transition-state theory on optB88-vdW//r2SCAN+rVV10 (no better than guessing on published processes) predicts that the initial uptake of W(CO)6 after the inhibitor (dimethylamino)trimethylsilane (100 Pa; a layer with a one-molecule gap in each cell wherever it stays) on bare TiN(100) versus amorphous Al₂O₃ with 7.2 OH per nm² (precursor partial pressure 10 Pa) (remark: r2SCAN+rVV10 missed its lab check on sticking probabilities; first steps on ideal surfaces, not a film's selectivity; one patch of a glass that a learned potential made; the limits are for a further step that takes 1 s or no time; the slab has a lower form; this approach missed its lab check on selectivity) has a lower limit of log10(uptake rate on TiN(100) / uptake rate on Al₂O₃) at 150 °C of 10.4 and an upper estimate of the log10 relative uptake rate, TiN (100) versus Al₂O₃, at 150 °C of 12.9.